Formula & Space group & Case & Functional & Remark & Result \\
\hline
m-hafnium dioxide & - & Ca incorporated on the Hf sublattice paired with W incorporated on the Hf sublattice, charge -1, spin 1/2, about C1 symmetry, nucleus: O with 1 W at 1.90 Å, 1 Hf at 2.07 Å and 1 Ca at 2.38 Å, 1.9 Å from the atom with the most spin & r²SCAN on HSE06 geometries & the sign means little, as η is near 1 & quadrupole coupling eQVzz/h of ¹⁷O -2.90 MHz \\
carbon (C) & Fd$\bar{3}$m, cubic & substitutional O impurity paired with a substitutional O impurity, charge +1, spin 1/2, about Cs symmetry, nucleus: O with 2 C at 1.40 Å, part of the defect, 2.03 Å from the atom with the most spin & r²SCAN on HSE06 geometries & - & quadrupole coupling eQVzz/h of ¹⁷O -12.4 MHz; net spin on the atom (in its Voronoi cell) 0.098 electrons \\
monoclinic zirconium oxide & P2$_1$/c, monoclinic & Si incorporated on the Zr sublattice paired with Ti incorporated on the Zr sublattice, charge +1, spin 1/2, about C1 symmetry, nucleus: O with 3 Zr at 2.12 to 2.24 Å and 1 O at 2.14 Å, with the most spin & r²SCAN on HSE06 geometries & a lower, rearranged state exists & quadrupole coupling eQVzz/h of ¹⁷O -7.67 MHz; net spin on the atom (in its Voronoi cell) 0.531 electrons \\
beta-gallia & - & N incorporated on the O sublattice paired with a Ga self-interstitial, charge +1, spin 1/2, on the O site with 3 Ga at a mean 1.87 Å, about Cs symmetry, nucleus: O with 3 Ga at 1.84 to 1.98 Å, 3.08 Å from the atom with the most spin, mean of 2 alike & r²SCAN on HSE06 geometries & this charge is never the stable one & quadrupole coupling eQVzz/h of ¹⁷O 5.72 MHz; net spin on the atom (in its Voronoi cell) 0.075 electrons \\
α-quartz germanium oxide & - & F incorporated on the O sublattice paired with Y incorporated on the Ge sublattice, charge +1, spin 1/2, about C1 symmetry, nucleus: O with 1 Ge at 1.80 Å and 1 Y at 2.63 Å, with the most spin & r²SCAN on HSE06 geometries & - & quadrupole coupling eQVzz/h of ¹⁷O -13.5 MHz; net spin on the atom (in its Voronoi cell) 0.895 electrons \\
α-quartz silicon dioxide & - & Zr incorporated on the Si sublattice paired with a Na interstitial, charge 0, spin 1/2, about C1 symmetry, nucleus: O with 2 Si at 1.62 to 1.63 Å, 3.32 Å from the atom with the most spin & r²SCAN on HSE06 geometries & this charge is never the stable one & quadrupole coupling eQVzz/h of ¹⁷O -5.17 MHz; net spin on the atom (in its Voronoi cell) 0.024 electrons \\
B4 zinc(II) oxide & - & Ag incorporated on the Zn sublattice paired with Si incorporated on the Zn sublattice, charge +2, spin 1/2, about C1 symmetry, nucleus: O with 3 Zn at 1.95 to 2.00 Å and 1 Ag at 2.13 Å, 2.13 Å from the atom with the most spin & r²SCAN on HSE06 geometries & - & quadrupole coupling eQVzz/h of ¹⁷O -3.46 MHz; net spin on the atom (in its Voronoi cell) 0.215 electrons \\
α-aluminium oxide & R$\bar{3}$c, rhombohedral & C incorporated on the O sublattice paired with Ca incorporated on the Al sublattice, charge 0, spin 1/2, about C1 symmetry, nucleus: O with 4 Al at 1.85 to 1.96 Å, 2.58 Å from the atom with the most spin & r²SCAN on HSE06 geometries & this charge is never the stable one & quadrupole coupling eQVzz/h of ¹⁷O 2.39 MHz; net spin on the atom (in its Voronoi cell) 0.045 electrons \\
rutile stannic oxide & - & Cr incorporated on the Sn sublattice, charge +2, spin 1, about C2v symmetry, nucleus: O with 1 Cr at 1.88 Å and 2 Sn at 2.13 to 2.16 Å, 1.88 Å from the atom with the most spin, mean of 4 alike & hybrid DFT (HSE06) & the sign means little, as η is near 1 & quadrupole coupling eQVzz/h of ¹⁷O 4.14 MHz; field-gradient asymmetry η 0.90 \\
bixbyite indium sesquioxide & - & Ga incorporated on the In sublattice paired with an O self-interstitial, charge +1, spin 1/2, on the In site with 6 O at a mean 2.19 Å, about C1 symmetry, nucleus: O with 1 Ga at 1.96 Å and 3 In at 2.18 to 2.29 Å, 2.57 Å from the atom with the most spin & PBEsol on HSE06 geometries & the sign means little, as η is near 1 & quadrupole coupling eQVzz/h of ¹⁷O 2.09 MHz \\
HfSiO4 & I41/amd & vacancy of Si, charge +2, spin 2, about Cs symmetry, nucleus: O with 1 Si at 1.63 Å and 2 Hf at 2.13 to 2.32 Å, 2.2 Å from the atom with the most spin & PBEsol on HSE06 geometries & a lower, rearranged state exists; the state is in doubt; the sign means little, as η is near 1 & quadrupole coupling eQVzz/h of ¹⁷O 4.14 MHz \\
ordered Hf$_{0.5}$Zr$_{0.5}$O$_2$ & Pc, monoclinic & Si incorporated on the Hf sublattice paired with an O self-interstitial, polar orthorhombic phase, Hf and Zr in alternate (001) planes, charge +1, spin 1/2, about C1 symmetry, nucleus: O with 2 Zr at 2.11 to 2.29 Å and 2 Hf at 2.16 to 2.27 Å, 3.51 Å from the atom with the most spin & r²SCAN on HSE06 geometries & this charge is never the stable one & quadrupole coupling eQVzz/h of ¹⁷O -1.46 MHz; net spin on the atom (in its Voronoi cell) 0.035 electrons \\
tetragonal SrTiO3 & I4/mcm & Os on Ti's site, charge 0, spin 1, about C1 symmetry, nucleus: O with 1 Ti at 1.89 Å, 1 Os at 2.00 Å and 3 Sr at 2.74 to 2.80 Å, 2.0 Å from the atom with the most spin & r²SCAN on HSE06 geometries & some of the distortion may be the host's own & quadrupole coupling eQVzz/h of ¹⁷O -3.44 MHz; net spin on the atom (in its Voronoi cell) 0.048 electrons \\
rutile TiO2 & P42/mnm & F on O's site next to F on O's site, charge 0, spin 1, about C2 symmetry, nucleus: O with 3 Ti at 1.86 to 2.03 Å, 2.03 Å from the atom with the most spin, mean of 2 alike & hybrid DFT (HSE06) & the sign means little, as η is near 1 & quadrupole coupling eQVzz/h of ¹⁷O -1.25 MHz; field-gradient asymmetry η 0.99 \\
zirconium orthosilicate (ZrSiO$_4$) & I4$_1$/amd, tetragonal & F incorporated on the O sublattice paired with a H interstitial, charge -1, spin 1/2, about C1 symmetry, nucleus: O with 1 Si at 1.61 Å and 2 Zr at 2.19 Å, 2.19 Å from the atom with the most spin, the lower in isotropic coupling's size of 2 such & DD-PBE0 on HSE06 geometries & the sign means little, as η is near 1 & quadrupole coupling eQVzz/h of ¹⁷O -2.80 MHz \\
cubic yttrium(III) oxide & - & Ge incorporated on the Y sublattice paired with an Y monovacancy, charge -1, spin 1/2, on the Y site with 6 O at a mean 2.28 Å and the Y site with 6 O at a mean 2.28 Å, about C1 symmetry, nucleus: O with 1 Ge at 1.81 Å and 3 Y at 2.42 to 2.50 Å, 2.89 Å from the atom with the most spin & r²SCAN on HSE06 geometries & this charge is never the stable one & quadrupole coupling eQVzz/h of ¹⁷O -4.92 MHz; net spin on the atom (in its Voronoi cell) 0.021 electrons \\